DFT results

gas-phase proton-transfer reaction Nb(NH2)F4 + NH3 → Nb(NH2)2F3 + HF | ωB97M-V//ωB97X-D3(BJ) (remark: this method missed its lab check on activation energies; the saddle lies below the separated products) | enthalpy of activation at 298 K (singlet pathway, from separated reactants): 54.7 kJ/mol